Simulation summary

formula; symmetry; case; functional; remark; result
cubic RhAl; Pm-3m; randomly distributed Ti_Al substitutional defects, 11.8 defects per 100 lattice sites, i.e. 24% of the Al sublattice; r2SCAN on PBEsol geometries; -; g(E_F), electronic density of states per atom at the Fermi level 0.51 states/(eV atom)
Si(100)-2×1 saturated with one NH2 and one H per dimer (NH2 groups aligned on one side of the row); -; band of the Si-N stretch of NH bonded to Hf and Si (one mode per cell) at the reacting site after the step N-H* + Hf(NEtMe)4 → N-Hf(NEtMe)3* + HNEtMe, supercell cross-section 1.2 nm²; r2SCAN+rVV10; the product may have lower forms; harmonic frequency ω 857 1/cm
P21/c HfO2 with 6.25% of the cations replaced by Al and 6.25% by V; -; zero stress, one Hf28Al2V2O64 special quasirandom structure (SQS); HSE06 on r2SCAN+rVV10 geometries; not checked against measurements; "E_HOMO − E_HOMO(polar Pca2_1 phase), anion-aligned 0.11 eV; E_CBM − E_CBM(polar Pca21 phase), aligned at the anions 0.05 eV"
adsorbed HCOOH splitting into adsorbed HCO and OH on Ir(111) predosed with 1.9 (EtCp) per nm²; -; cell cross-section 1.61 nm^2; optB88-vdW//rev-vdW-DF2; "the same calculation in rev-vdW-DF2 missed its lab check on clean surfaces' barriers; it binds differently on the clean surface; the clean surface's cell may differ in width"; TS energy shift, covered minus clean surface, gas-referenced 0.01 eV
baddeleyite-type HfO2; -; nearest-neighbor C_O–Lu_Hf pair, charge +2, spin 1/2, on the O site with 3 Hf at a mean 2.08 Å, about C1 symmetry, nucleus: Hf with 6 O at 2.06 to 2.22 Å and 1 C at 2.30 Å, 2.3 Å from the atom with the most spin; hybrid DFT (HSE06); the isotropic part lacks core polarization; "principal component of A(¹⁷⁷Hf) with the smallest absolute value 24.5 MHz; principal component of A(¹⁷⁷Hf) with the second-largest magnitude 30.0 MHz; principal component of A(¹⁷⁷Hf) with the largest absolute value 62.4 MHz"
Ti(OiPr)4 adsorbed on fluorinated bixbyite Y2O3(111), with 3.1 bridging F per nm²; -; molecular adsorbate, areal density 0.52 nm⁻²; r2SCAN+rVV10; not checked against measurements; adsorption energy E_ads (negative = exothermic) -3.30 eV
Ti substituting for Al at the coincidence interface of Al3Sc(111) with Ta-terminated WC-type TaN(0001); -; one solute atom per 0.87 nm², matched at 1:4 surface cells, rotated by 0°, TaN strained by -1.6% and -1.6%; DFT (PBEsol); "not checked against measurements; an idealized interface, with no sites tried inside the TaN"; energy of the solute at its most stable segregation site minus that on a substitutional site in bulk Al3Sc -0.12 eV
SiH3CH3(ads) → CH3(ads) + SiH3(ads) on CoSi(100) (Co/Si termination, Co precoverage 20.5 nm⁻²); -; cell cross-section 1.17 nm^2; harmonic transition-state theory on RPBE//rev-vdW-DF2; "an adsorbed state may be short-lived; the path may rise further; only an estimate, as no saddle converged; further bonds break past the saddle"; log10(k_rev/s⁻¹) at 300 °C, per site at unit coverages 7.0